DFT results

With PET-OMAD-S (machine-learned potential), we obtain for ordered Ba1.5Sr0.5Au3 in Amm2, orthorhombic a shear modulus (VRH average) of 13.89 GPa, a Young's modulus (Voigt–Reuss–Hill average) of 37.26 GPa, a highest Γ-point phonon frequency of the simulation cell of 134.4 1/cm, an energy of mixing ΔE_mix (reference states: Ba2Au3 and Sr2Au3, both in space group Cmcm) of 14.90 meV atom⁻¹, a VRH Poisson's ratio of 0.341 and a speed of sound (longitudinal, polycrystalline) of 2.433 km/s.
With SevenNet-0 (machine-learned potential), we obtain for Ti3PdAl2 in Cmmm a shear modulus (VRH average) of 22.38 GPa, a Young's modulus (Voigt–Reuss–Hill average) of 63.77 GPa, a VRH Poisson's ratio of 0.425, a speed of sound (longitudinal, polycrystalline) of 5.709 km/s, a polycrystalline shear wave velocity of 2.065 km/s and a θD from the mean sound velocity of 277.0 K.
Calculations on C5 Nb4 W2 in C2, monoclinic with SevenNet-l3i5 (machine-learned potential) yield a shear modulus (VRH average) of 93.92 GPa, a Young's modulus (Voigt–Reuss–Hill average) of 248.0 GPa and a VRH Poisson's ratio of 0.320.
Calculations on ordered Sr0.5Ca1.5Cd2P3 in Cm, monoclinic with PET-OMAD-S (machine-learned potential) yield a shear modulus (VRH average) of 33.61 GPa, a Young's modulus (Voigt–Reuss–Hill average) of 84.14 GPa, a highest Γ-point phonon frequency of the simulation cell of 398.1 1/cm, an energy of mixing ΔE_mix (reference states: Sr2Cd2P3 and Ca2Cd2P3, both in space group C2/m) of -0.150 meV atom⁻¹, a VRH Poisson's ratio of 0.252 and a speed of sound (longitudinal, polycrystalline) of 4.721 km/s.